Q: What does r2SCAN give for RbKCl2F2 (space group I4mm)?
A: The electron density-of-states effective mass is 2.5 mₑ, the effective DOS N_c (T = 300 K) is 9.9e+19 cm⁻³, the ΔE to next CB is 2.83 eV, the effective hole mass is 3.6 mₑ, the hole density-of-states effective mass is 11 mₑ and the valence band effective density of states N_v at 300 K is 9.5e+20 cm⁻³.

Q: What does r2SCAN+U give for orthorhombic CdNiO₆Pt₂ (space group Cmmm)?
A: The EFG V_zz (Cd) is 11.8 ×10²¹ V/m², the quadrupole asymmetry parameter for cadmium is 0.77, the EFG V_zz (Ni) is -20.7 ×10²¹ V/m², the quadrupole asymmetry parameter for nickel is 0.02, the magnitude of the Ni quadrupole coupling constant is 81.0 MHz and the highest NQR transition frequency for Ni is 40.5 MHz.

Q: What does r2SCAN give for monoclinic CaNiSi (space group P2₁/c)?
A: The average atomic basin volume of calcium from Bader analysis is 13.9 Å3, the average atomic basin volume of nickel from Bader analysis is 19.1 Å3 and the average atomic basin volume of silicon from Bader analysis is 22.6 Å3.

Task: estimate the r2SCAN+rVV10 result for NH4AlBr4 (space group I41/a).
Answer: E_f -0.9 eV atom⁻¹

Task: estimate the r2SCAN result for tetragonal Mg₂MnPt₉ (space group P4/mmm).
Answer: DOS at the Fermi level 0.79 per eV per atom

Task: estimate the r2SCAN+rVV10 result for NaCl-type tin antimonide.
Answer: DOS at the Fermi level 0.37 per eV per atom

Task: estimate the r2SCAN+rVV10 result for monoclinic Ce₂S₆ScTl₃ (space group C2/m).
Answer: electron density-of-states effective mass 2.9 mₑ, effective DOS N_c (T = 300 K) 1.2e+20 cm⁻³, energy offset of the next same-spin conduction band 0.00 eV, energy of the opposite-spin conduction band minimum above the CBM 0.17 eV, effective hole mass 47 mₑ and hole density-of-states effective mass 13 mₑ

Q: What does r2SCAN give for monoclinic F₇Na₃Nb (space group Cm)?
A: The Bader partial charge averaged over Na sites is 0.91 e, the Bader partial charge averaged over Nb sites is 2.71 e and the Bader partial charge averaged over F sites is -0.78 e.

Task: estimate the r2SCAN result for rhombohedral silver aluminum sulfide (AgAlS₂) (space group R3m).
Answer: basal-plane hole effective mass 0.60 mₑ and effective mass of holes in the c direction 1.2 mₑ

Task: estimate the r2SCAN result for rhombohedral Al₅Ca₂Zn₁₂ (space group R3̄m).
Answer: mean ε2 over 800–2500 nm (interband only, no Drude term) 66

Q: What does r2SCAN+rVV10 give for monoclinic C₉H₃N₃ (space group P2₁)?
A: The energy separation between the two highest valence bands is 0.00 eV.

Task: estimate the r2SCAN+rVV10 result for orthorhombic HfNiTe (space group Cmcm).
Answer: volume-specific absorption cross-section σ_abs/V of a small sphere in H₂O (400–700 nm) 14 μm²/μm³ and volume-specific absorption cross-section σ_abs/V of a small sphere in H₂O (700–1350 nm) 3.5 μm²/μm³

Q: What does r2SCAN give for tetragonal Pd₂Y₇Zn (space group P4/mbm)?
A: The spontaneous magnetization is 0.056 T and the DOS spin polarization at E_F is 12 %.

Task: estimate the r2SCAN result for hexagonal Ga₃IrRh₂Zr₃ (space group P6̄2m).
Answer: unscreened free-carrier plasma energy ħω_p 3.35 eV, minimum unscreened plasma energy over polarizations 2.58 eV, ħω of the lowest plasmon 16.99 eV, solar absorptance at zero transmittance 47 %, T_lum (film thickness 10 nm) 17 % and width of the photon-energy range with hyperbolic dispersion 0.00 eV

Q: What does r2SCAN give for tetragonal MgPd₁₄Sn (space group P4/mmm)?
A: The plasma frequency is 4.27 eV, the root-mean-square Fermi velocity is 3.22 ×10⁵ m/s, the λ × ρ_0 is 10.2 ×10⁻¹⁶ Ω m², the lowest plasma frequency ω_p is 3.83 eV, the largest principal plasma frequency is 4.48 eV and the ρ_0λ along the best axis is 9.46 ×10⁻¹⁶ Ω m².

Task: estimate the r2SCAN result for orthorhombic BaBi₂O₅ (space group Cmcm).
Answer: plasma frequency 0.68 eV, root-mean-square Fermi velocity 2.81 ×10⁵ m/s, λ × ρ_0 334 ×10⁻¹⁶ Ω m², lowest plasma frequency ω_p 0.36 eV, largest principal plasma frequency 1.01 eV and ρ_0λ along the best axis 165 ×10⁻¹⁶ Ω m²

Task: estimate the r2SCAN result for monoclinic KPb₂Pt₂ (space group C2/m).
Answer: Bader partial charge averaged over K sites 0.79 e, Bader partial charge averaged over Pt sites -0.77 e and Bader partial charge averaged over Pb sites 0.38 e

Q: What does r2SCAN give for monoclinic CuSc₆Se₅ (space group C2/m)?
A: The C11 is 144 GPa, the C12 is 40.7 GPa, the C13 is 51.2 GPa, the C22 is 145 GPa, the C23 is 52.0 GPa and the C33 is 134 GPa.

Q: What does r2SCAN give for tetragonal CuPt₂Zr (space group P4/mmm)?
A: The imaginary dielectric function ε_2 (interband only) at 3 eV is 15 and the imaginary dielectric function ε_2 (interband only) at 5 eV is 11.

Task: estimate the r2SCAN result for orthorhombic MoNb₆W₅ (space group Immm) (remark: metallic, and in good metals electrons carry most of the heat).
Answer: B/G 3.11, longitudinal wave velocity 5.15 km s⁻¹, transverse elastic wave velocity v_t 2.45 km s⁻¹, Debye-averaged speed of sound 2.75 km s⁻¹, θ_D 320 K and lower limit of lattice thermal conductivity 0.85 W m-1 K-1

Task: estimate the r2SCAN result for tetragonal Ru₂VZn (space group P4/mmm).
Answer: B_0 239 GPa

Q: What does r2SCAN give for ScNbPt6 (space group P4/mmm)?
A: The average atomic basin volume of scandium from Bader analysis is 9.2 Å3, the average atomic basin volume of niobium from Bader analysis is 11.5 Å3 and the average atomic basin volume of platinum from Bader analysis is 17.5 Å3.

Task: estimate the r2SCAN result for Sc6Co2Rh (space group Immm).
Answer: E_f -0.3 eV atom⁻¹

Task: estimate the r2SCAN result for tetragonal AuNi₂Ta (space group I4̄m2).
Answer: ρλ figure of merit along the worst transport axis 37.0 ×10⁻¹⁶ Ω m² and transport spin polarization 17 %